First-principles data

When dissociation of adsorbed AlH₂(acac) into adsorbed AlH₂ and adsorbed acetylacetonate on the (0001) surface of Ru (acac: acetylacetonate) is calculated with harmonic transition-state theory on RPBE//rev-vdW-DF2, the log10 of the forward rate constant in s⁻¹ at 200 °C is -15.8, the log10 of the forward rate constant in s⁻¹ at 300 °C is -10.9, the log10 of the forward rate constant in s⁻¹ at 400 °C is -7.5, the log10 of the backward rate constant in site⁻¹ s⁻¹ at 300 °C and unit coverages is 6.6 and the base-10 logarithm of the reactive sticking coefficient at 300 °C is -10.6.